Simulation summary

formula, case, theory, calculated band gap [eV]
CdI2-type VTe2, ferromagnetic order, rev-vdW-DF2, 0.0